[TM] Ti2Fe2In (P4/mbm) (remark: doubtful: it includes the strain energy of another functional's geometry): formation energy = -0.14 eV/atom
[DFT (r2SCAN)] CrB-type tantalum monoboride: formation energy = -0.87 eV/atom
[DFT (r2SCAN)] Ir3Rh3Pt2Al8 (Fmm2), Fmm2 configuration, 71% heteroatomic pairs: formation energy = -1.06 eV/atom
[PET-OMat-S (machine-learned potential)] La2Cu2CSi2 (C2/m): formation energy = -0.34 eV/atom
[MS-B86bl] Ti4CrMoCo2 (P4/mmm): formation energy = -0.24 eV/atom
[r²SCAN+D3(BJ)] MgAu2F12 (P-4m2): formation energy = -1.43 eV/atom
[hybrid DFT (HSE06)] Zr3PdNi3As4 (Pm) (remark: doubtful: it includes the strain energy of another functional's geometry): formation energy = -0.98 eV/atom
[BEEF-vdW] Co6NiTa2Si2 (P3m1): formation energy = -0.20 eV/atom
[hybrid DFT (HSE06)] B5P2NSb2 (R3m) (remark: doubtful: it includes the strain energy of another functional's geometry): formation energy = 0.29 eV/atom
[SCAN+rVV10] CsCl-type lanthanum antimonide (Pm-3m): formation energy = -1.12 eV/atom; vs experiment: LaSb (NaCl type, Fm-3m): formation enthalpy = -70.8 kcal/mol
[DFT-PBEsol] VNi7 (P-6m2): formation energy = -0.10 eV/atom
[r²SCAN+rVV10] Ni3In2Se2 (R-3m): formation energy = -0.38 eV/atom